Computed values

We ran HISS on KUF6 (R-3) and found that its computed energy gap is 6.15 eV.
Experimentally, unstrained Bi2O3 (β, tetragonal, P-421c) has a band gap of 2.58 eV. When Bi2O3 (P-421c) (+0.5% uniaxial strain along [110]) is calculated with DFT-PBEsol, the computed energy gap is 1.38 eV.